r²SCAN predicts that C$_4$HN$_5$ in P2$_1$/c has a high-frequency dielectric constant of 2.72.